Simulation summary

| compound | case | method | remark | result |
|---|---|---|---|---|
| gas-phase dissociative electron attachment e⁻ + SnH3Ph → SnH3⁻ + Ph | - | ωB97M-V//ωB97X-D3(BJ) | not checked against measurements | E_th (thermochemical, 0 K) 1.44 eV |
| gas-phase reaction AlF2I → AlFI + F | - | r2SCAN+rVV10//PBE0-D3(BJ) | not checked against measurements | reaction enthalpy Δ_rH at T = 298 K 626.4 kJ/mol |
| pristine Ru(0001) against a methylated amorphous SiO₂ model of SiOCH bearing 2.8 Si-CH₃ and 1.4 OH groups per nm² | initial uptake of tricarbonyl(trimethylenemethane)ruthenium after the inhibitor pentanenitrile (100 Pa; a full layer wherever it stays), 10 Pa precursor partial pressure | transition-state theory on optB88-vdW//r2SCAN+rVV10 (no better than guessing on published processes) | r2SCAN+rVV10 missed its lab check on sticking probabilities; first steps on ideal surfaces, not a film's selectivity; one patch of a glass that a learned potential made; the limits are for a further step that takes 1 s or no time; the slab may have a lower form; this approach missed its lab check on selectivity; uptake on Ru(0001) is rough; uptake on SiOCH may be too low | lower bound on the base-10 logarithm of the uptake rate on Ru(0001) relative to SiOCH at 350 °C 7.0; upper limit of log10 of the uptake rate on Ru(0001) over that on SiOCH at 350 °C 10.5 |
| one C atom on free-standing monolayer h-BN with a divacancy | - | RPBE-D3(0) on r2SCAN+rVV10 geometries | barely checked against measurements | energy released on binding the free atom at its most stable site 8.84 eV |
| amorphous In-Zn-O with In:Zn = 1:3 | O atom (bonded to 2 In and 2 Zn; 3.56 Å from the defect) at an O vacancy (charge 0; the missing O was bonded to 1 In and 3 Zn; nearest metals Zn at 1.7 Å, Zn at 1.8 Å, In at 2.0 Å, Zn at 2.4 Å and In at 3.3 Å) | r2SCAN meta-GGA | not checked against measurements; a learned potential made the glass; with the core hole its sign may differ | initial-state contribution to the O 1s binding energy shift from the average over O atoms in the defect-free film 0.43 eV; initial-state ΔBE(O 1s) vs. the same atom without the defect 0.10 eV |
| Al₀.₇₅Sc₀.₂₅N (wurtzite), La content 8.33% of cation sites | (0001) film, -1% biaxial strain, Al₃₂Sc₁₂La₄N₄₈ SQS cell, homogeneous polarization switching via the h-BN-like structure | DFT (PBEsol) | the same calculation in r2SCAN+rVV10 missed its lab check; real films switch at far lower fields | intrinsic switching field from the maximum slope of the energy path, forward 29.8 MV/cm; intrinsic switching field from the maximum slope of the energy path, backward 29.1 MV/cm |
| Mg/Ti co-substituted wurtzite AlN with cation-site fractions of 4.17% Mg and 4.17% Ti | unstressed, one Al₄₄Mg₂Ti₂N₄₈ SQS, +P to −P along the lowest unconstrained path located, 48 f.u. switched | r2SCAN+rVV10 | not checked against measurements | switching barrier E_b 88.2 meV per formula unit |
| clean Cu(111) surface | reaction CoCp2 → CoC5H5* + C5H5* (CoCp2 = bis(cyclopentadienyl)cobalt), slab cell with a surface area of 0.88 nm² | RPBE//r2SCAN+rVV10 | not checked against measurements | ΔE, separated reactants → adsorbed products, annealed surface 0.78 eV |